Computed values

With DFT-r2SCAN, we obtain for the (10-10) face of LiYGa4 (space group P-6m2) (top layer 2 Ga, then 2 Ga) a work function of 4.3 eV.
Calculations on ordered Mg0.8Cd0.2S (space group P3m1) with DFT-r2SCAN yield an energy above hull of 21 meV/atom, a cohesive energy of 3.75 eV/atom and a density of 2.65 g/cm³.